## one adsorbed tantalum atom at a step with a triangular microfacet (B type) on the (0001) surface of osmium
DFT-PBEsol results
energy at the step's foot relative to the terrace: -0.937 eV

## one adsorbed zinc atom at a step with a triangular microfacet (B type) on the (0001) surface of hafnium
RPBE results
remark: the program warned about an electronic state
energy at the step's foot relative to the terrace: -0.303 eV